Simulation summary

- wurtzite ZnO, Fe interstitial defect (Fe_{i}), in the lowest-energy configuration along its migration path: DFT-PBEsol (remark: a rival form or path lies close; not checked against measurements) V_rel (q = +2, EF = VBM) 16.5 Å3, V_rel (q = +2, EF = CBM) 19.6 Å3
- wurtzite AlN [P63mc], S replacing N adjacent to a native N interstitial (S_{N}–N_{i}), lowest formation energy configuration for each q: DD-r²SCAN (remark: not checked against measurements) relaxation volume in charge state 0 18.6 Å3, formation energy sensitivity to equibiaxial tensile strain in the (001) plane for the defect with charge 0, ∂E_form/∂ε -433 meV/%, rate of change of the formation energy with uniaxial-stress tensile strain along [100], q = 0, lowest value over orientations -188 meV/%, highest slope of formation energy vs. tensile strain among defect orientations, uniaxial stress along [100], charge 0 -87 meV/%
- α-quartz SiO2 [P3221], S on O's site next to Sn on Si's site, in its lowest form at each charge: DD-r²SCAN (remark: not checked against measurements) relaxation volume in charge state 0 39.7 Å3, formation energy sensitivity to equibiaxial tensile strain in the (001) plane for the defect with charge 0, ∂E_form/∂ε -165 meV/%, rate of change of the formation energy with uniaxial-stress tensile strain along [100], q = 0, lowest value over orientations -113 meV/%, highest slope of formation energy vs. tensile strain among defect orientations, uniaxial stress along [100], charge 0 -16 meV/%
- zinc-blende ZnS, Ag replacing Zn adjacent to a vacant Zn site (Ag_{Zn}–Va_{Zn}), lowest formation energy configuration for each q: DFT-r2SCAN (remark: the pair may not be bound; not checked against measurements) V_rel (q = -3, EF = VBM) -0.5 Å3, V_rel (q = -3, EF = CBM) -28.6 Å3, (dE_f/dε_∥)_min over orientations, (001) biaxial strain, tension positive, q = -3, EF = E_VBM -1 meV/%, max. slope of formation energy vs. (001) biaxial tensile strain across orientational variants of the defect, q = -3, EF = VBM 9 meV/%, minimum ∂E_form/∂ε over orientations, uniaxial tension along [110] with lateral relaxation, charge state -3, Fermi level at Ev -4 meV/%, max. dE_f/dε over orientations (uniaxial stress ∥ [110], tensile ε > 0, q = -3, EF = E_VBM) 5 meV/%
- theta-Al2O3, In interstitial defect (In_{i}), in the lowest-energy configuration along its migration path: DFT-HSE06 (remark: a rival form or path lies close; not checked against measurements) V_rel (q = +1, EF = VBM) 29.1 Å3, V_rel (q = +1, EF = CBM) 36.4 Å3
- hexagonal La2O3 [P-3m1], F on O's site next to Zr on La's site, in its lowest form at each charge: DFT-HSE06 (remark: not checked against measurements) relaxation volume in charge state 0 0.6 Å3, formation energy sensitivity to equibiaxial tensile strain in the (001) plane for the defect with charge 0, ∂E_form/∂ε -29 meV/%, rate of change of the formation energy with uniaxial-stress tensile strain along [100], q = 0, lowest value over orientations -51 meV/%, highest slope of formation energy vs. tensile strain among defect orientations, uniaxial stress along [100], charge 0 32 meV/%
- rutile SnO2 [P42/mnm], Sb on Sn's site next to a vacancy of O, in its lowest form at each charge: DD-r²SCAN (remark: not checked against measurements) V_rel (q = +1, EF = VBM) 0.1 Å3, V_rel (q = +1, EF = CBM) 8.7 Å3, rate of change of the formation energy with equibiaxial tensile strain in (001), charge +1, Fermi level at the top of the valence band -31 meV/%, formation energy change per unit tensile strain under [100] uniaxial stress, q = +1, EF at the valence band maximum -6 meV/%
- beta-Si3N4 [P63/m], Ti replacing Si adjacent to a vacant N site (Ti_{Si}–Va_{N}), lowest formation energy configuration for each q: DD-r²SCAN (remark: not checked against measurements) relaxation volume in charge state 0 1.4 Å3
- anatase (TiO2), Mg replacing Ti adjacent to Y replacing Ti (Mg_{Ti}–Y_{Ti}), lowest formation energy configuration for each q: DFT-HSE06 (remark: the pair may not be bound; not checked against measurements) V_rel (q = -3, EF = VBM) 20.3 Å3, V_rel (q = -3, EF = CBM) 20.9 Å3, rate of change of the formation energy with equibiaxial tensile strain in (001), charge -3, Fermi level at the top of the valence band -390 meV/%, minimum ∂E_form/∂ε over orientations, uniaxial tension along [100] with lateral relaxation, charge state -3, Fermi level at Ev -165 meV/%, max. dE_f/dε over orientations (uniaxial stress ∥ [100], tensile ε > 0, q = -3, EF = E_VBM) -145 meV/%
- cuprite (Cu2O), Cl replacing O adjacent to Zn replacing Cu (Cl_{O}–Zn_{Cu}), lowest formation energy configuration for each q: HSEsol (remark: not checked against measurements) relaxation volume in charge state 0 5.2 Å3, min. slope of formation energy vs. (001) biaxial tensile strain across orientational variants of the defect, charge 0 -17 meV/%, biaxial strain coefficient of the defect formation energy ((001) plane, tensile positive), highest value over all orientations, charge state 0 -8 meV/%, rate of change of the formation energy with uniaxial-stress tensile strain along [110], q = 0, lowest value over orientations -57 meV/%, highest slope of formation energy vs. tensile strain among defect orientations, uniaxial stress along [110], charge 0 47 meV/%
- Zr [P63/mmc], B interstitial defect (B_{i}), energetically preferred site, B with 6 neighboring Zr: DFT-r2SCAN (remark: rough, from a coarse k-mesh) Ω_rel 11.2 Å3
- monoclinic HfO2, S replacing O adjacent to Sn replacing Hf (S_{O}–Sn_{Hf}), lowest formation energy configuration for each q: DFT-HSE06 (remark: not checked against measurements) V_rel (q = -2, EF = VBM) 17.6 Å3, V_rel (q = -2, EF = CBM) 17.5 Å3, rate of change of the formation energy with equibiaxial tensile strain in (001), charge -2, Fermi level at the top of the valence band -550 meV/%, formation energy change per unit tensile strain under [100] uniaxial stress, q = -2, EF at the valence band maximum -159 meV/%
- zinc-blende GaAs [F-43m], Rh on Ga's site, in its lowest form at each charge: DFT-r2SCAN (remark: the spin is unsure) relaxation volume in charge state 0 -2.3 Å3, min. slope of formation energy vs. (001) biaxial tensile strain across orientational variants of the defect, charge 0 -52 meV/%, biaxial strain coefficient of the defect formation energy ((001) plane, tensile positive), highest value over all orientations, charge state 0 44 meV/%, rate of change of the formation energy with uniaxial-stress tensile strain along [110], q = 0, lowest value over orientations -26 meV/%, highest slope of formation energy vs. tensile strain among defect orientations, uniaxial stress along [110], charge 0 22 meV/%
- wurtzite GaN [P63mc], Cd on Ga's site next to Sn on Ga's site, in its lowest form at each charge: DFT-HSE06 (remark: not checked against measurements) relaxation volume in charge state 0 14.7 Å3, formation energy sensitivity to equibiaxial tensile strain in the (001) plane for the defect with charge 0, ∂E_form/∂ε -287 meV/%, rate of change of the formation energy with uniaxial-stress tensile strain along [100], q = 0, lowest value over orientations -100 meV/%, highest slope of formation energy vs. tensile strain among defect orientations, uniaxial stress along [100], charge 0 -96 meV/%
- zinc-blende CdTe, P replacing Te adjacent to a H interstitial defect (P_{Te}–H_{i}), lowest formation energy configuration for each q: DD-r²SCAN (remark: not checked against measurements) relaxation volume in charge state 0 -4.1 Å3, formation energy sensitivity to equibiaxial tensile strain in the (001) plane for the defect with charge 0, ∂E_form/∂ε 7 meV/%, rate of change of the formation energy with uniaxial-stress tensile strain along [110], q = 0, lowest value over orientations 0 meV/%, highest slope of formation energy vs. tensile strain among defect orientations, uniaxial stress along [110], charge 0 7 meV/%
- C [Fd-3m], Si at a substitutional site adjacent to a native C interstitial (Si_{C}–C_{i}), lowest formation energy configuration for each q: DFT-HSE06 V_rel (q = -2, EF = VBM) 19.1 Å3, V_rel (q = -2, EF = CBM) 17.3 Å3, (dE_f/dε_∥)_min over orientations, (001) biaxial strain, tension positive, q = -2, EF = E_VBM -1236 meV/%, max. slope of formation energy vs. (001) biaxial tensile strain across orientational variants of the defect, q = -2, EF = VBM -483 meV/%, minimum ∂E_form/∂ε over orientations, uniaxial tension along [110] with lateral relaxation, charge state -2, Fermi level at Ev -689 meV/%, max. dE_f/dε over orientations (uniaxial stress ∥ [110], tensile ε > 0, q = -2, EF = E_VBM) -194 meV/%